Computed values

r²SCAN+rVV10 run on single Al adatom on F-terminated Si(111) (one F per surface Si atom) (remark: an idealized termination) finished: shortest adatom–F bond length at the saddle point of the hop with the lowest activation energy = 1.92 Å, saddle-point height over the outermost atom of the clean surface, lowest-energy hopping path = 1.33 Å, magnitude of the Hirshfeld atomic spin population N↑ − N↓ of the adatom at the easiest hop's saddle point = 0.00 μB